BaLaIr<sub>2</sub>Ge<sub>6</sub> (space group Amm2) / r²SCAN / lowest optical phonon at the zone centre (negative if imaginary) 78.41 cm⁻¹
SrLa<sub>2</sub>ZrO<sub>6</sub> (space group R-3) / GGA-PBEsol / formation energy -3.34 eV/atom
ordered Sn<sub>0.125</sub>Si<sub>0.875</sub> (space group Amm2) / r²SCAN / transverse speed of sound in a polycrystal 4.464 km/s / elastic Debye temperature 526.8 K
ZnIn<sub>4</sub>P<sub>4</sub>S (space group R3m) / GGA-PBEsol / lowest optical phonon at the zone centre (negative if imaginary) 37.51 cm⁻¹
WMoPtAl<sub>9</sub> (space group P312) / GGA-PBEsol (remark: without LO-TO splitting) / highest zone-center phonon 377 cm-1
LiVOsGe (space group F-43m) / PET-MAD-S 1.6 (machine-learned potential) / volume 13.1 Å³/atom
ordered Sn<sub>0.25</sub>Ge<sub>0.75</sub> (space group P-4m2), (001) plane strained biaxially by +0.5% / r²SCAN / volume 25.9 Å³/atom
YRuPdSi<sub>2</sub> (space group I-4m2) / SCAN+rVV10 / density of states within about 0.2 eV of the Fermi level 0.394 states/eV per atom